Calculated properties

- amorphous InGaZnO4 of low density (5.24 g/cm³), O atom (bonded to 1 In, 1 Ga and 1 Zn; 2.59 Å from the defect) at interstitial H (charge -1; as H on metal; nearest metals In at 1.9 Å, In at 2.1 Å, Ga at 3.1 Å, Ga at 3.1 Å and Zn at 3.4 Å): r2SCAN meta-GGA (remark: such values missed their lab check; a learned potential made the glass; usually not the lowest form at this charge) quadrupole coupling C_Q of ¹⁷O 5.30 MHz, field-gradient asymmetry η 0.25